DFT results

Q: What does DFT (PBE) give for rhombohedral PbGe4STe4 (space group R3m)?
A: The directional harmonic mean hole mass ⟨1/mh*⟩⁻¹ is 0.260 m0.

Q: What does mBJ give for Ge5SiN8 (space group R-3m)?
A: The directional harmonic mean hole mass ⟨1/mh*⟩⁻¹ is 0.866 m0.

Task: estimate the DFT (PBE) result for monoclinic ordered Sn0.5Si0.5O2 (space group P2) (uniaxially strained by -3% along [010]) (remark: doubtful).
Answer: directional harmonic mean hole mass ⟨1/mh*⟩⁻¹ 5.910 m0

Task: estimate the PBEsol+D3(BJ) result for rutile SnO2 (space group P42/mnm) (at 8 GPa).
Answer: directional harmonic mean hole mass ⟨1/mh*⟩⁻¹ 1.357 m0

Q: What does DFT (PBEsol) give for Na2WO4 (space group Fd-3m) (-3% uniaxial strain along [111])?
A: The directional harmonic mean hole mass ⟨1/mh*⟩⁻¹ is 4.237 m0, the total energy per atom referenced to zero strain is 2.736 meV atom⁻¹ and the uniaxial normal stress (compression negative) is -2.153 GPa.

Q: What does DFT (PBE) give for MgLa2O4 (space group I4/mmm) (+2.4% uniaxial strain along [110]) (remark: doubtful)?
A: The directional harmonic mean hole mass ⟨1/mh*⟩⁻¹ is 1.723 m0.

Task: estimate the r2SCAN meta-GGA result for GeSi15 (space group Amm2) (+1.5% biaxial strain in the (010) plane, other dimensions held).
Answer: directional harmonic mean hole mass ⟨1/mh*⟩⁻¹ 0.213 m0, total energy per atom referenced to zero strain 6.589 meV atom⁻¹ and direction-averaged in-plane stress σip (positive for tension) 3.403 GPa

Task: estimate the DFT-LDA result for monoclinic ordered ZnS0.5Se0.5 (space group Cm) ([001]–[010] shear strain: +1.8%).
Answer: directional harmonic mean hole mass ⟨1/mh*⟩⁻¹ 0.372 m0, total energy per atom referenced to zero strain 0.562 meV atom⁻¹ and τ_shear 0.487 GPa

Task: estimate the DFT (PBE) result for Ga3AlP3As (space group Cm) (+3% biaxial strain in the (001) plane, other dimensions held).
Answer: directional harmonic mean hole mass ⟨1/mh*⟩⁻¹ 0.169 m0, total energy per atom referenced to zero strain 19.47 meV atom⁻¹ and direction-averaged in-plane stress σip (positive for tension) 4.655 GPa

Task: estimate the DFT (PBE) result for monoclinic ordered Hf0.5Ti0.5O2 (space group P2/c) (uniaxially strained by +1% along [001]) (remark: doubtful).
Answer: directional harmonic mean hole mass ⟨1/mh*⟩⁻¹ 1.691 m0

Task: estimate the PBE+D3(BJ) result for monoclinic TiCl4 (titanic chloride) (space group P2/c) (remark: doubtful).
Answer: directional harmonic mean hole mass ⟨1/mh*⟩⁻¹ 1.315 m0

Q: What does r2SCAN meta-GGA give for hexagonal yttrium monoaluminate (space group P6_3/mmc) (uniaxial strain ∥ [1-100]: -2.4%, transverse dimensions constant)?
A: The directional harmonic mean hole mass ⟨1/mh*⟩⁻¹ is 1.224 m0, the total energy per atom referenced to zero strain is 6.268 meV atom⁻¹ and the uniaxial normal stress (compression negative) is -6.799 GPa.

Task: estimate the rVV10 result for triclinic ordered W0.5Mo0.5Te0.5Se1.5 (space group P1) (uniaxially strained by -1% along [001]) (remark: doubtful: it relaxed to a cell whose proportions differ from the given one's by over 8%).
Answer: directional harmonic mean hole mass ⟨1/mh*⟩⁻¹ 1.116 m0, total energy per atom referenced to zero strain 1.023 meV atom⁻¹ and uniaxial normal stress (compression negative) -1.458 GPa

Task: estimate the LAK result for orthorhombic In2GaAl4Sb7 (space group Imm2).
Answer: directional harmonic mean hole mass ⟨1/mh*⟩⁻¹ 0.148 m0

Q: What does DFT (PBEsol) give for orthorhombic Zn2CdWO6 (space group Imm2) (remark: doubtful)?
A: The directional harmonic mean hole mass ⟨1/mh*⟩⁻¹ is 1.277 m0.

Q: What does DFT (PBE) give for monoclinic ordered Mg0.2Zn0.8O (space group Cm) (+2% (100) biaxial strain)?
A: The directional harmonic mean hole mass ⟨1/mh*⟩⁻¹ is 0.561 m0, the total energy per atom referenced to zero strain is 5.433 meV atom⁻¹ and the direction-averaged in-plane stress σip (positive for tension) is 3.622 GPa.

Q: What does DFT-LDA give for tetragonal ordered Ba0.5Sr0.5ZrO3 (space group P4/mmm) (remark: doubtful)?
A: The directional harmonic mean hole mass ⟨1/mh*⟩⁻¹ is 1.183 m0.

Task: estimate the DFT (PBEsol) result for tetragonal ordered NaTa0.5Nb0.5O3 (space group P4/m) (remark: doubtful).
Answer: directional harmonic mean hole mass ⟨1/mh*⟩⁻¹ 1.651 m0

Task: estimate the DFT (PBE) result for a freestanding sheet of ordered SnS1.5Se0.5.
Answer: directional harmonic mean hole mass ⟨1/mh*⟩⁻¹ 0.479 m0

Task: estimate the PBEsol+D3(BJ) result for orthorhombic InGaAlP3 (space group Imm2).
Answer: directional harmonic mean hole mass ⟨1/mh*⟩⁻¹ 0.233 m0

Task: estimate the rev-vdW-DF2 result for tetragonal ordered Ba0.5Sr0.5HfO3 (space group P4/mmm) ([110]–[001] shear strain: +1.2%) (remark: doubtful).
Answer: directional harmonic mean hole mass ⟨1/mh*⟩⁻¹ 1.159 m0

Q: What does DFT-LDA give for NaLiS2 (space group P63/mmc) (+2.25% biaxial strain in the (0001) plane)?
A: The directional harmonic mean hole mass ⟨1/mh*⟩⁻¹ is 0.687 m0, the total energy per atom referenced to zero strain is 4.429 meV atom⁻¹ and the direction-averaged in-plane stress σip (positive for tension) is 1.754 GPa.

Q: What does DFT-LDA give for BaCuSF (space group P4/nmm)?
A: The directional harmonic mean hole mass ⟨1/mh*⟩⁻¹ is 0.828 m0.

Q: What does DFT (PBE) give for rutile hafnium dioxide (uniaxial strain ∥ [110]: +3%, transverse dimensions constant)?
A: The directional harmonic mean hole mass ⟨1/mh*⟩⁻¹ is 2.265 m0.

Task: estimate the DFT (PBE) result for Li2TaVO6 (space group R-3) (remark: doubtful).
Answer: directional harmonic mean hole mass ⟨1/mh*⟩⁻¹ 1.933 m0

Q: What does revPBE give for trigonal ordered Na1.5Li1.5Sb (space group P3m1)?
A: The directional harmonic mean hole mass ⟨1/mh*⟩⁻¹ is 0.345 m0.

Task: estimate the DFT (PBE) result for tetragonal ordered PbZr0.5Ti0.5O3 (space group P4/mmm).
Answer: directional harmonic mean hole mass ⟨1/mh*⟩⁻¹ 0.446 m0

Q: What does DFT (PBEsol) give for monoclinic Nb2O5 (niobia) (space group P2/m) (uniaxially strained by -1% along [010])?
A: The directional harmonic mean hole mass ⟨1/mh*⟩⁻¹ is 1.854 m0, the total energy per atom referenced to zero strain is 1.846 meV atom⁻¹ and the uniaxial normal stress (compression negative) is -3.994 GPa.

Q: What does DFT (PBEsol) give for rhombohedral ordered In0.2Al0.8P0.4As0.6 (space group R3m) (uniaxially strained by -1% along [0001])?
A: The directional harmonic mean hole mass ⟨1/mh*⟩⁻¹ is 0.259 m0, the total energy per atom referenced to zero strain is 0.911 meV atom⁻¹ and the uniaxial normal stress (compression negative) is -1.257 GPa.

Task: estimate the DFT (PBEsol) result for monoclinic Mg2ZnO3 (space group C2/m) (biaxially strained by -3% in the (001) plane, cell otherwise fixed) (remark: doubtful).
Answer: directional harmonic mean hole mass ⟨1/mh*⟩⁻¹ 1.408 m0

Q: What does mBJ give for rhombohedral ZrSnPtSe6 (space group R3)?
A: The directional harmonic mean hole mass ⟨1/mh*⟩⁻¹ is 0.469 m0.

Q: What does mBJ give for MgBe2H6 (space group C222)?
A: The directional harmonic mean hole mass ⟨1/mh*⟩⁻¹ is 1.681 m0.